Simulation summary

LAK gives C on O's site in a stack of amorphous HfO2 between TiN(001) electrodes (2.3 Å from the electrode's outer plane at interface 1, at a site bonded to 2 Hf + 1 Ti, 8.6×10¹³ per cm²) (remark: one site in one model; includes another atom's leaving its site) a Bader electron transfer from the defect to the electrode of -0.86 and an atoms-in-molecules (AIM) net charge on the carbon atom of -1.98 e. r2SCAN meta-GGA predicts that W on Cu's site in amorphous Cu50Zr50 (mean over sites) (remark: a learned potential made the glass) has a magnetic moment of W of 0 Bohr magnetons and a first-neighbour distance of the W atom of 2.58 Å. rev-vdW-DF2 gives H₂* dissociation to 2 H* on Mo(321) + 1.8 PhEt/nm² (1.67 nm² cell, PhEt: ethylbenzene) (remark: this method missed its lab check on clean surfaces' barriers) an activation barrier for the back reaction starting from separately adsorbed products of 1.17 eV and an E_TS relative to the gas-phase reactant of -0.32 eV. r2SCAN on HSE06 geometries predicts that Be on C's site next to O on C's site in C in Fd-3m (charge +1, spin 1/2, about Cs symmetry, nucleus: C with 4 C at 1.53 to 1.55 Å, 4.02 Å from the atom with the most spin, mean of 2 alike) (remark: in a test radical the isotropic part was over 25% off the all-electron value) has an A_iso(¹³C) of 7.36 MHz and a ¹³C anisotropic hyperfine parameter b (A∥ = a + 2b) of 3.64 MHz. HSE06 hybrid DFT gives N-vacancy defect near the interface between Al₂O₃ and Al₀.₂₅Ga₀.₇₅N(0001) (0.9 Å into the Al0.25Ga0.75N from interface 2, the N face, (000-1), of Al0.25Ga0.75N against Al2O3, at a site bonded to 1 Al + 3 Ga) (remark: one site in one model; the defect moves or rebonds away from this site; includes a wider rearrangement of the stack; not converged with the cell's size; this method missed its lab check; includes rebonding) a mass-weighted structural difference between the equilibrium geometries in charge states +3 and +1 of 19.5 amu^½ Å. ωB97M-V//r2SCAN+rVV10 gives trisilylamine adsorbed on hydroxylated β-Ga2O3(010), with 5.8 terminal OH and 5.8 bridging OH per nm² (coverage 0.73 per nm², intact) (remark: not checked against measurements) an adsorbate binding energy E_b (more negative = stronger binding) of -0.83 eV. LC-ωPBE-D3(BJ)/SMD//B3LYP-D4 with no outer waters gives the aqueous conversion of [MoOF(OH)3(H2O)]⁻ (distorted octahedral, doublet) to [MoOF(OH)3]⁻ (square pyramidal, doublet) (balanced by liquid water) (remark: not checked against measurements) a standard Gibbs free energy change at 25 °C of -18.9 kJ/mol. HSE06-D3(BJ)//r2SCAN+rVV10 predicts that the reaction Ga* + 3 F* + CF3COOH(g) → Ga vacancy + GaF2(CF3COO)(g) + HF(g) at a top Ga atom (originally bonded to 5 F) on fivefold site of GaF₃(01-12) (2.01 nm² cell) (remark: r2SCAN+rVV10 missed its lab check on which materials etch) has an overall reaction energy, normalised to the number of atoms removed of 3.92 eV. r2SCAN meta-GGA gives antipolar orthorhombic (Pbca) Hf0.5Zr0.5O2 with La on 6.25% of the cation sites, Ce on 3.12% of the cation sites and compensating vacancies on 1.56% of the O sites (stress-free, one quasi-random Zr15Hf14La2CeO63 cell) (remark: not checked against measurements) an energy relative to the polar o-phase (Pca2_1) of -4.1 meV per formula unit. binary-encounter-Bethe (BEB) theory on G0W0 levels//ωB97X-D3(BJ) gives gaseous Sn(GeH3)Cl3 (name: trichloro(germyl)tin) (remark: not checked against measurements) a total EI cross section (100 eV) of 17.3 Å², a total EI cross section (200 eV) of 13.0 Å², a total EI cross section (500 eV) of 7.27 Å² and a total EI cross section (1000 eV) of 4.31 Å². HSE06 hybrid DFT gives an interstitial C atom close to the interface between Al₂O₃ and 4H-SiC(0001) (4.4 Å into the amorphous Al2O3 from interface 2, the C face, (000-1), of 4H-SiC against Al2O3, bonded to 1 Al + 2 O at charge +2, bonded to 3 Al + 1 O at charge -2) (remark: one site in one model) a net spin moment, q = 0 of 0.00 Bohr magnetons, a shortest interatomic distance from the C atom to a bonded neighbour, O, charge state 0 of 1.260 Å and a net atomic charge on the C atom from IAO population analysis, charge state 0 of -0.17 e. binary-encounter-Bethe (BEB) theory on G0W0 levels//ωB97X-D3(BJ) gives gaseous La(OEt)3 (name: triethoxolanthanum) (remark: not checked against measurements) a total electron-impact ionization cross section at the peak of 30.3 Å² and an electron energy E_max at peak ionization cross section of 76 eV. DFT (PBEsol) gives magnesium-doped HfO₂ in the polar Pca2_1 phase, Mg on 3.12% of cation sites with compensating V_O on 1.56% of O sites ((001) film at +2% biaxial strain, one quasi-random Hf31MgO63 cell, uniform polarization reversal with oxygen crossing the cation planes, through Pbcm) (remark: not checked against measurements) a transition-state energy for polarization switching, relative to the initial polar state of 164.6 meV per formula unit, a reaction energy of polarization switching, E_final − E_initial, without dopant rearrangement of 0.0 meV per formula unit and a spontaneous polarization P_s (half the switched charge along c) of 69.1 μC/cm². HSE06 on r2SCAN geometries predicts that a Ga atom (bonded to 6 O at 1.97 to 2.08 Å) in indium gallium oxide (amorphous, 3 In per 1 Ga) (defect-free, quenched sample 7) (remark: such values missed their lab check; a learned potential made the glass) has a NQCC C_Q for Ga-71 of -14.9 MHz. r2SCAN meta-GGA predicts that the recoil ejection of H from the surface of initially bare Ge(100), with buckled dimers (p(2×2)), then modified (added HCl: 0.8 per nm²) (kick along the outward normal to the H atom, which has 1 H-Ge bond to the surface and lies 0.52 Å below the highest atom, 1.28 nm² cell at 0 K) (remark: Bader's method divides the host's own bonds unreliably) has a mean partial charge from Bader analysis on the germanium attached to it before momentum transfer of 0.28 e. r2SCAN on HSE06 geometries gives Fe on the Ge site in rutile GeO₂ (charge -1, spin 5/2, about D2h symmetry, nucleus: O with 2 Ge at 1.84 to 1.85 Å and 1 Fe at 1.96 Å, 1.96 Å from the atom with the most spin, mean of 4 alike) (remark: in a test radical the isotropic part was over 25% off the all-electron value) a ¹⁷O hyperfine coupling (A_xx + A_yy + A_zz)/3 of -15.1 MHz and an axial component of the ¹⁷O hyperfine tensor, (A∥ − A_iso)/2 of -2.56 MHz.